H/Si(001)-(2×1) with rebonded SB-type steps, reaction SiCl2(g) + H* → SiHCl2* (insertion in a surface bond) at a surface Si atom that is rebonded to a step, periodic surface cell, 4.73 nm² | ωB97M-V//r²SCAN+rVV10 with a CCSD(T) cluster correction (remark: not checked against measurements) | adsorption energy before reaction (negative if bound) -0.59 eV | energy of reaction, from isolated reactants to product -1.99 eV
α-cristobalite SiO2 cut along the (101) plane and hydroxylated to 4.9 Q³ Si–OH groups per nm², etch step (*O)Si(OH)3 + HF(g) → *OH + SiF(OH)3(g) (HF breaking the last Si-O back bond; once the site has reacted with 2 H2O), supercell cross-section 1.63 nm² | r²SCAN+rVV10 (remark: not checked against measurements) | reactant adsorption energy (negative if bound) -0.74 eV | reaction energy from separated reactants to separated products 0.36 eV | reaction energy ΔE at the most favourable site found (isolated reactants to isolated products) 0.24 eV | reaction energy ΔEr (free reactants to adsorbed products, desorption excluded) -0.89 eV | desorption energy E_des of the volatile product 1.25 eV